Simulation summary

Si hopping along O-Si⁴⁺-O in amorphous SiO2, model E (around 25: Si-O-Si 120° and 124°) at +1.5% strain by HSE06 (CP2K, on relaxed structures, arrangements: 3) => energy change in the hop 0.530 eV